First-principles data

aluminum replacing a dangling-bond silicon atom back-bonded to three carbon atoms close to the interface of SiO2 with the polar surfaces of 4H-SiC, in the 4H-SiC, 0.8 Å away from interface 1 with SiO2, Si face (0001) by TASK (remark: one site in one model; shallow levels aren't counted) → stable charge state q for all Fermi levels in the 4H-SiC gap 0.00 e
diffusion of the Ge interstitial or interstitialcy along the Σ13 (510)[001] symmetric tilt grain boundary in diamond-cubic Si, net charge 0 e by DFT-PBEsol (remark: not checked against measurements) → migration energy barrier in the [001] direction 0.56 eV, migration energy barrier in the [1-50] direction 0.94 eV, excess migration barrier over bulk for the easiest direction 0.06 eV, migration barrier in the easiest direction minus the bulk's, plus the segregation energy -1.35 eV
a-InGaZnO (In:Ga:Zn = 2:1:3), O atom (bonded to 1 In and 2 Zn; 3.11 Å from the defect) at interstitial H (charge -1; as H on metal; nearest metals Zn at 1.7 Å, Zn at 1.8 Å, Zn at 1.9 Å, Ga at 3.5 Å and In at 3.5 Å) by DFT-r2SCAN (remark: such values missed their lab check; a learned potential made the glass; usually not the lowest form at this charge; includes a lasting rearrangement of the glass) → ¹⁷O quadrupole coupling C_Q (eQV_zz/h) 4.41 MHz, quadrupolar asymmetry parameter ηQ 0.41
gallium zinc oxide (amorphous, 1 Ga per 1 Zn), Zn atom (bonded to 4 O; 2.50 Å from the defect) at an O vacancy holding two H (charge 0; as two H on metals; the missing O was bonded to 2 Ga and 1 Zn; nearest metals Ga at 1.8 Å, Zn at 2.0 Å, Zn at 3.0 Å, Zn at 3.1 Å and Ga at 3.2 Å) by DFT-r2SCAN (remark: such values missed their lab check; a learned potential made the glass; includes a lasting rearrangement of the glass) → C_Q(⁶⁷Zn) 16.7 MHz, quadrupolar asymmetry parameter ηQ 0.85
AsGa (space group F-43m), substitutional B on the Ga site at the Ga-core 30° Shockley partial, Burgers vector 1/6⟨112⟩, line along ⟨110⟩, glide plane (111), core structure: glide set, with its core atoms paired along the line, one defect per 16.0 Å of line by DFT-r2SCAN (remark: this method missed its lab check in Si) → binding energy to the dislocation in charge state 0 (positive = attractive) 0.37 eV
acetylacetone (enol) adsorbed on bare α-Al2O3(1-102), coverage 0.82 per nm², intact by ωB97M-V//r²SCAN+rVV10 (remark: at best metastable, as a reacted form is lower in r2SCAN+rVV10) → E_ads (negative for stable adsorption) -2.25 eV
the fifth transition state in the aqueous cleavage of the Si-O bond of SiF3-OSiH3 (a cluster model of SiO2) by OH⁻, 6 further explicit waters, etchant at 1 mol/L, associative path; at this point: Si-O breaks by ωB97M-V/SMD//B3LYP-D4 → Si–O(leaving group) Wiberg bond index 0.14, IAO charge on the central Si atom 1.97 e, q_IAO(leaving O) -0.89 e
Al3Ru2 (space group I4/mmm), O at a vacancy of Ru near Ru on Al's site, replacing one 2a Al atom by RPBE (remark: not checked against measurements) → formation energy relative to the O_i–V_Al pair, vacancy on the 2an Al site -1.37 eV
Ge4SSe3 (space group P-1), Ir atom occupying a Ge lattice site (IrGe), ordered alloy, Wyckoff position 2i, coordination 1 S + 2 Se, d_avg = 2.53 Å, Δμ = 0 relative to the pure elements by DFT-HSE06 (remark: a hybrid suits this metal reservoir poorly; not checked against measurements) → E_f(q = -3, EF = E_VBM) 3.85 eV
decomposition of Al(CH3)2Cl* to Al(CH3)Cl* + CH3* on CH3-covered Al/Ni-terminated NiAl(110) at 7.5 CH3/nm², 0.94 nm² of surface per periodic cell by harmonic transition-state theory on RPBE//rev-vdW-DF2 (remark: the layer has a lower arrangement that the search missed; the barrier may be far too high, as the path may not begin at the reactant's lowest pose; the saddle has no imaginary mode on a rigid slab; the layer rearranges into a higher form than its reference, and a lower one may exist; may be too fast, as any rise to the separated fragments isn't counted) → log10 of the reactive sticking coefficient at 300 °C, neglecting site blocking by the layer -29.2
bixbyite In2O3 (space group Ia-3), Zn atom occupying an In lattice site next to a Zn atom occupying an In lattice site (ZnIn–ZnIn), charge -1, spin 1/2, on the In site with 6 O at a mean 2.18 Å and the In site with 6 O at a mean 2.19 Å, about C1 symmetry, nucleus: O with 3 In at 2.15 to 2.21 Å and 1 Zn at 2.25 Å, 2.53 Å from the atom with the most spin by DD-PBE0 on HSE06 geometries (remark: this charge is never the stable one) → ¹⁷O A_iso -31.0 MHz, uniaxial hyperfine constant b of the oxygen-17 nucleus (A∥ = a + 2b) -30.9 MHz, ¹⁷O nuclear quadrupole coupling e²Qq/h -3.07 MHz, spin density integrated over the atom's Voronoi cell 0.186 electrons
aqueous cleavage of the Si-O bond of Si(CH2CH2CF3)(CH3)2-OSiH3 (a cluster model of a silylated oxide or low-k film) by H3PO4, with 3 extra water molecules treated explicitly, 1 mol L⁻¹ etchant, direct pathway involving no adduct by PBE0-D3(BJ)/SMD//B3LYP-D4 (remark: this method missed its lab check; the change with temperature is unreliable) → log10 of the per-bond transition state theory rate in s⁻¹ at 80 °C in 1 M etchant -4.5, log10 of the per-bond transition state theory rate in s⁻¹ at 160 °C in 1 M etchant -3.3